formula, case, functional, remark, result
low-cristobalite SiO2 (101) facet terminated by single silanols at 4.9/nm², "C atom (in C4H9AlO; bonded to 3 H and C; one of 2 alike) of the adsorbed product of the step O-AlMe(OiPr)* + H → O-AlMe(OCMe2)* + H2 (earlier: AlMe2(OiPr) monomer binds at O-H and loses Me as CH4), adsorbed at a surface density of 0.61 × 10¹⁴ per cm²", PBEsol ΔSCF on r2SCAN+rVV10 geometries, not checked against measurements; the product may have lower forms, core-level C 1s binding-energy shift (relative to C bonded to 3 H and C in gaseous AlMe2(OiPr)) -0.38 eV
bare NiAl(110), "C atom (bonded to 3 H and N; one of 2 alike) of intact adsorbed SiH3(NMe2), coverage 1.08 per nm²", RPBE ΔSCF on r2SCAN+rVV10 geometries, not checked against measurements, "core-level C 1s binding-energy shift (relative to C bonded to 3 H and N in gaseous SiH3(NMe2), after adding the adsorbate-free surface's work function) -0.97 eV"
"Ru(0001), with a quarter layer of O in hcp hollows (2×2)", "C atom (bonded to H, 2 C and Mg, and to Ru of the surface) of intact adsorbed MgCp2, coverage 0.99 per nm²", r2SCAN ΔSCF on r2SCAN+rVV10 geometries, "not checked against measurements; partly dissociated, with a bond stretched by over 18%", "core-level C 1s binding-energy shift (relative to C bonded to H, 2 C and Mg in gaseous MgCp2, after adding the adsorbate-free surface's work function) -0.89 eV; initial-state part of the C 1s shift (relative to C bonded to H, 2 C and Mg in gaseous MgCp2, after adding the adsorbate-free surface's work function) 1.49 eV; final-state (screening) part of the C 1s shift (relative to C bonded to H, 2 C and Mg in gaseous MgCp2, after adding the adsorbate-free surface's work function) -2.38 eV"
"Mo(110), with half a layer of O in threefold hollows (2×1)", "C atom (bonded to H and 2 C, and to Mo of the surface) of intact adsorbed (benzene)(1,3-cyclohexadiene)ruthenium, coverage 0.89 per nm²", RPBE ΔSCF on r2SCAN+rVV10 geometries, "not checked against measurements; partly dissociated, with a bond stretched by over 18%; at best metastable, as a reacted form is lower", "core-level C 1s binding-energy shift (relative to C bonded to H, 2 C and Ru in gaseous Ru(C6H6)(chd), 1.41, 1.42 and 2.24 Å from its heavy neighbours, after adding the adsorbate-free surface's work function) -1.34 eV"
pristine Ir(111), "C atom (in C10H8Ru; bonded to H, 2 C and Ru; C-C 1.42 to 1.43 Å, C-Ru 2.18 Å; one of 4 alike) of reacted RuCp2 (split into C10H8Ru (on Ir) and 2 × H (on Ir)), adsorbed at a surface density of 0.98 × 10¹⁴ per cm²", RPBE ΔSCF on r2SCAN+rVV10 geometries, "not checked against measurements; other products may be lower; a charge-transfer final state, so the main line may lie higher", "core-level C 1s binding-energy shift (relative to C bonded to H, 2 C and Ru in gaseous RuCp2, after adding the adsorbate-free surface's work function) 0.45 eV"
amorphous HfO2 with 6.7 OH per nm², "C atom (bonded to H, O and C, and to O of the surface) of intact adsorbed MeCHO, coverage 0.84 per nm²", PBEsol ΔSCF on r2SCAN+rVV10 geometries, "not checked against measurements; one small patch, and a learned potential made the glass; a bond of the surface opens", "core-level C 1s binding-energy shift (relative to C bonded to H, O and C in gaseous MeCHO) -1.70 eV"
bare C54-TiSi2(001), "C atom (bonded to 3 H and C; one of 2 alike) of intact adsorbed ZnEt2, coverage 0.64 per nm²", r2SCAN ΔSCF on r2SCAN+rVV10 geometries, "not checked against measurements; the thin slab distorts; the surface is metastable, as it has a lower form", "core-level C 1s binding-energy shift (relative to C bonded to 3 H and C in gaseous ZnEt2, after adding the adsorbate-free surface's work function) -1.65 eV; initial-state part of the C 1s shift (relative to C bonded to 3 H and C in gaseous ZnEt2, after adding the adsorbate-free surface's work function) 0.30 eV; final-state (screening) part of the C 1s shift (relative to C bonded to 3 H and C in gaseous ZnEt2, after adding the adsorbate-free surface's work function) -1.95 eV"
hydroxylated α-Al2O3(0001) surface with 15.3 bridging OH groups per nm², "C atom (in a molecule with no bond to the surface; bonded to 3 H and C) of intact adsorbed acetic acid, adsorbed at a surface density of 0.73 × 10¹⁴ per cm²", PBEsol ΔSCF on r2SCAN+rVV10 geometries, not checked against measurements, core-level C 1s binding-energy shift (relative to C bonded to 3 H and C in gaseous AcOH) -1.20 eV
"Si(100)-(2×1) with every dimer capped by one NH2 and one H, the NH2 groups aligned on one side of the row", "C atom (in C2H4O2; bonded to 3 H and C) of reacted acetic acid (inserted into a surface Si-Si bond), adsorbed at a surface density of 0.85 × 10¹⁴ per cm²", r2SCAN ΔSCF on r2SCAN+rVV10 geometries, not checked against measurements; other products may be lower, core-level C 1s binding-energy shift (relative to C bonded to 3 H and C in gaseous AcOH) -2.27 eV; initial-state part of the C 1s shift (relative to C bonded to 3 H and C in gaseous AcOH) -0.39 eV; final-state (screening) part of the C 1s shift (relative to C bonded to 3 H and C in gaseous AcOH) -1.88 eV
bare RuAl(110) surface, "C atom (in CH3Zn; bonded to 3 H and Zn) of reacted ZnMe2 (split into CH3Zn (on Ru) and CH3 (on Al and Ru)), adsorbed at a surface density of 1.00 × 10¹⁴ per cm²", r2SCAN ΔSCF on r2SCAN+rVV10 geometries, not checked against measurements; other products may be lower, "core-level C 1s binding-energy shift (relative to C bonded to 3 H and Zn in gaseous ZnMe2, after adding the adsorbate-free surface's work function) -1.86 eV; initial-state part of the C 1s shift (relative to C bonded to 3 H and Zn in gaseous ZnMe2, after adding the adsorbate-free surface's work function) 0.50 eV; final-state (screening) part of the C 1s shift (relative to C bonded to 3 H and Zn in gaseous ZnMe2, after adding the adsorbate-free surface's work function) -2.36 eV"
"O-terminated TiN(111) (1 ML of O on the sites of the next N layer, with H on one third of the O atoms)", "C atom (in C6H16N, which has no bond to the surface; bonded to 3 H and C; one of 3 alike) of reacted NEt3 (turned into C6H16N (with H from the slab, with no bond to the surface)), adsorbed at a surface density of 1.08 × 10¹⁴ per cm²", RPBE ΔSCF on r2SCAN+rVV10 geometries, "not checked against measurements; an idealized termination; other products may be lower; the hole is probably overscreened in this small cell; a charge-transfer final state, so the main line may lie higher", "core-level C 1s binding-energy shift (relative to C bonded to 3 H and C in gaseous NEt3, after adding the adsorbate-free surface's work function) -0.63 eV"
hydroxylated monoclinic ZrO2 (-111) facet with 4.5 μ-OH groups per nm², "C atom (bonded to H and 2 C; one of 3 alike) of intact adsorbed pyridine, adsorbed at a surface density of 0.75 × 10¹⁴ per cm²", r2SCAN ΔSCF on r2SCAN+rVV10 geometries, not checked against measurements, "core-level C 1s binding-energy shift (relative to C bonded to H and 2 C in gaseous pyridine, 1.39 and 1.39 Å from its heavy neighbours) -0.34 eV; initial-state part of the C 1s shift (relative to C bonded to H and 2 C in gaseous pyridine, 1.39 and 1.39 Å from its heavy neighbours) 0.73 eV; final-state (screening) part of the C 1s shift (relative to C bonded to H and 2 C in gaseous pyridine, 1.39 and 1.39 Å from its heavy neighbours) -1.07 eV"
β-Si3N4(0001) termination carrying 6.0 NH2 + 6.0 NH per nm², "C atom (in C9H17N2Zr; bonded to H, 2 C and Zr; one of 5 alike) of the adsorbed product of the step N-H* + ZrCp(NMe2)3 → N-Zr(C5H5)(NMe2)2* + HNMe2, adsorbed at a surface density of 0.67 × 10¹⁴ per cm²", HSE06 ΔSCF on r2SCAN+rVV10 geometries, not checked against measurements; the product may have lower forms, "core-level C 1s binding-energy shift (relative to C bonded to H, 2 C and Zr in gaseous ZrCp(NMe2)3) -0.89 eV"
bare W(110), "C atom (in C2H5Zn; bonded to 3 H and C) of reacted ZnEt2 (split into C2H5Zn (on W) and C2H5 (on W)), coverage 0.88 per nm²", PBEsol ΔSCF on r2SCAN+rVV10 geometries, "not checked against measurements; other products may be lower; a charge-transfer final state, so the main line may lie higher", "core-level C 1s binding-energy shift (relative to C bonded to 3 H and C in gaseous ZnEt2, after adding the adsorbate-free surface's work function) -1.19 eV"
hydrogen-terminated 4H-SiC(0001) with a single Si–H bond on every outermost Si atom, "C atom (in CHF2; bonded to H and 2 F, and to Si of the surface) of reacted CF2 (turned into CHF2 (with H from the slab, on Si)), adsorbed at a surface density of 1.02 × 10¹⁴ per cm²", HSE06 ΔSCF on r2SCAN+rVV10 geometries, not checked against measurements; other products may be lower, core-level C 1s binding-energy shift (relative to C bonded to 2 F in gaseous CF2) -5.03 eV